Crystal; Symmetry; Case; Functional; Remark; Highest zone-center phonon frequency [cm⁻¹]
ZrTe2S; P21/m; -; rVV10; without LO-TO splitting; 285
orthorhombic In2Ga2As3Sb; Amm2, #38; -; r2SCAN; without LO-TO splitting; 233
monoclinic Ba2LiMgAu4Zn4; C2/m, #12; -; PET-OMat-S (machine-learned potential); without LO-TO splitting; 249
tetragonal Zr2N2O; I4/mmm, #139; -; WC; without LO-TO splitting; 763
η-AuSn4; Ccce, #68; +1.6% equibiaxial strain in (001), other strain components zero; r2SCAN; without LO-TO splitting; 125
orthorhombic Sc2SSe2; Immm, #71; -; LDA; without LO-TO splitting; 302
cubic LaZn4Pd; F-43m, #216; -; HISS; without LO-TO splitting; 232
trigonal InTe (indium monotelluride); P-3m1, #164; -; rVV10; without LO-TO splitting; 188
tetragonal MoAu6Zn; P4/mmm, #123; -; PBEsol; without LO-TO splitting; 161
In3Ga3AlSb7; R3m; -; r2SCAN; without LO-TO splitting; 317
monoclinic BiRhI6; C2, #5; -2.25% [100] uniaxial strain; rVV10; without LO-TO splitting; 189
BaSrMg; F-43m; -; PBEsol; without LO-TO splitting; 151